clean m-ZrO2(-111), C atom (in C5H7O2; bonded to O and 2 C; one of 2 alike) of reacted acetylacetone (enol) (split into C5H7O2 (on Zr) and H (on O)), at a coverage of 0.75/nm² by HSE06 ΔSCF on r2SCAN+rVV10 geometries (remark: not checked against measurements; other products may be lower) => C 1s binding energy shift referenced to the C bonded to O and 2 C in gas-phase Hacac, C-O bond length 1.25 Å, C-C bond lengths 1.43 to 1.50 Å -0.70 eV
α-cristobalite SiO2(101) at a hydroxyl coverage of 4.9 nm⁻² (one OH per silanol Si), reaction O-SiH2(OH)* + H2O → O-SiH(OH)2* + H2 (co-reactant's ligand exchange; following O-H* + SiH2(NEt2)2 → O-SiH2(NEt2)* + HNEt2 and then O-SiH2(NEt2)* + H2O → O-SiH2(OH)* + HNEt2; the grafted Si is bonded to one O of the surface), calculated in a cell of 1.63 square nanometers by r2SCAN+rVV10 => energy of the slab's highest occupied state with respect to vacuum after reaction and desorption of any gaseous byproduct -8.19 eV, lowest unoccupied energy level of the product slab with respect to vacuum, without any gaseous by-product -1.48 eV, reaction-induced change in the cell's outward surface dipole, with any gaseous byproduct removed, relative to the surface before the step 0.01 e Å
additional C atom in a-Ru70Ta30, avg. across cells by r²SCAN (remark: not checked against measurements; a learned potential made the glass) => zero-point energy correction to the activation energy for diffusion -0.02 eV
ZnO (zinc(II) oxide), In_Zn–Na_Zn complex, q = 0, point group Cs by HSE06 at r2SCAN's lattice => average distance between the defect Na atom and 4 neighboring O atoms 2.172 Å
Si(OH)2F–OSiH3 + H2O (aqueous Si–O cleavage, SiO2 cluster model), 1 further explicit water, in pure water, associative path by B3LYP-D4/C-PCM (remark: this method missed its lab check) => increase in Gibbs energy at 25 °C across the pair of points setting the barrier in ωB97M-V 85.6 kJ/mol
gaseous MoClI, name: chloroiodomolybdenum by binary-encounter-Bethe (BEB) theory on G0W0 levels//ωB97X-D3(BJ) (remark: not checked against measurements) => electron-impact ionisation rate coefficient for Maxwellian electrons at kT = 2 eV 7.9e-16 m³/s, electron-impact ionisation rate coefficient for Maxwellian electrons at kT = 3 eV 5.5e-15 m³/s, electron-impact ionisation rate coefficient for Maxwellian electrons at kT = 5 eV 3e-14 m³/s, electron-impact ionisation rate coefficient for Maxwellian electrons at kT = 10 eV 1.3e-13 m³/s
clean GaN(10-10) surface with an adsorbed Zn_6 cluster, no reaction with the surface by GGA-PBEsol (remark: the same calculation in r2SCAN+rVV10 missed its lab check; a larger cell may hold a lower, longer shape) => E(heaped or upright) − E(flat-lying) 0.35 eV
Ge(100)-(2×1), with one Cl on each dimer atom, after adsorbing 18.8 O per nm², removal of one surface atom as GeO(g), 1.28 nm² cell by RPBE//r2SCAN+rVV10 (remark: not checked against measurements; a rebuilt layer, which a real surface needn't reach; an upper bound) => ΔE_removal at the most favorable site found, with any ligands drawn from the surface 1.42 eV